First-principles data

1. amorphous SiO$_2$ with 4.1×10¹⁴ OH/cm², dimethylbis(methylcyclopentadienyl)hafnium adsorbed on a full inhibitor layer of (dimethylamino)trimethylsilane (bound by SiMe3(NMe2) + H* → SiC3H9* + C2H7N; 2.8 per nm²), 1.45 nm² cell: transition-state theory on rev-vdW-DF2//r²SCAN+rVV10 (remark: not checked against measurements; one patch of a glass that a learned potential made; the slab has a lower form; with estimated vibrations) base-10 logarithm of the rate constant for desorption of the intact molecule in s⁻¹ at 150 °C 12.6
2. Ru(0001) (clean surface), isopropoxodimethylaluminium adsorbed on a full inhibitor layer of butanethiol (bound by BuSH → C4H9S* + ½ H2; 5.7 per nm²), less one molecule per cell,, 1.57 nm² cell: transition-state theory on r²SCAN+rVV10 (remark: not checked against measurements; with estimated vibrations) base-10 logarithm of the rate constant for desorption of the intact molecule in s⁻¹ at 150 °C 12.2
3. amorphous HfO2 with 6.7 OH per nm², tetrakis(dimethylamido)hafnium adsorbed on a full inhibitor layer of 3-hexyne (bound by hexyne + H* → C6H11*; 2.5 per nm²), 1.19 nm² cell: transition-state theory on rev-vdW-DF2//r²SCAN+rVV10 (remark: not checked against measurements; one patch of a glass that a learned potential made; with estimated vibrations) base-10 logarithm of the rate constant for desorption of the intact molecule in s⁻¹ at 150 °C 12.4
4. a-Si$_3$N$_4$ slab terminated by NH$_2$ (4.3 nm⁻²) and NH (4.3 nm⁻²), tricarbonyl(trimethylenemethane)ruthenium adsorbed on a full inhibitor layer of butanoic acid (bound by nPrCOOH + NH2* → C4H7O2* + NH3; 4.3 per nm²), 1.16 nm² cell: transition-state theory on r²SCAN+rVV10 (remark: not checked against measurements; one patch of a glass that a learned potential made; the slab has a lower form; with estimated vibrations) base-10 logarithm of the rate constant for desorption of the intact molecule in s⁻¹ at 150 °C 12.2
5. bare W(110), Mo(CO)6 adsorbed on a full inhibitor layer of iodoethane (bound by EtI → C2H4* + I* + ½ H2; 2.7 per nm²), less one molecule per cell,, 1.48 nm² cell: transition-state theory on r²SCAN+rVV10 (remark: not checked against measurements; the reference layer relaxed to a lower form; with estimated vibrations) base-10 logarithm of the rate constant for desorption of the intact molecule in s⁻¹ at 150 °C 11.5
6. Cu(111) (clean surface), HfCl4 adsorbed on a full inhibitor layer of pyridine (bound by pyridine → C5H4N* + ½ H2; 4.7 per nm²), 1.48 nm² cell: transition-state theory on optB88-vdW//r²SCAN+rVV10 (remark: not checked against measurements; with estimated vibrations) base-10 logarithm of the rate constant for desorption of the intact molecule in s⁻¹ at 150 °C 11.9, base-10 logarithm of the rate constant for desorption of the intact molecule in s⁻¹ at 250 °C 12.8
7. Mo(110) (clean surface), tricarbonyl(cycloheptatriene)molybdenum adsorbed on a full inhibitor layer of ethanol (bound by EtOH → C2H5O* + ½ H2; 5.9 per nm²), less one molecule per cell,, 1.54 nm² cell: transition-state theory on optB88-vdW//r²SCAN+rVV10 (remark: not checked against measurements; it binds more strongly between the inhibitors; the reference layer relaxed to a lower form; with estimated vibrations) base-10 logarithm of the rate constant for desorption of the intact molecule in s⁻¹ at 150 °C 10.8, base-10 logarithm of the rate constant for desorption of the intact molecule in s⁻¹ at 250 °C 12.2, base-10 logarithm of the rate constant for desorption of the intact molecule in s⁻¹ at 350 °C 13.1
8. amorphous Al$_2$O$_3$ (7.2 OH per nm²) that has undergone O-H* + WF$_6$ → O-WF$_5$* + HF, H2 adsorbed, 1.11 nm² cell: transition-state theory on ωB97M-V//r²SCAN+rVV10 (remark: not checked against measurements; one patch of a glass that a learned potential made; the precursor's own reaction is doubtful; the slab has a lower form) base-10 logarithm of the rate constant for desorption of the intact molecule in s⁻¹ at 150 °C 12.8, base-10 logarithm of the rate constant for desorption of the intact molecule in s⁻¹ at 250 °C 13.0
9. pristine (100) surface of TiN, tricarbonyl(trimethylenemethane)ruthenium adsorbed on a full inhibitor layer of butanal (bound by butanal → C4H7O* + ½ H2; 5.6 per nm²), 1.78 nm² cell: transition-state theory on r²SCAN+rVV10 (remark: not checked against measurements; its electronic state is in doubt; with estimated vibrations) base-10 logarithm of the rate constant for desorption of the intact molecule in s⁻¹ at 150 °C 12.8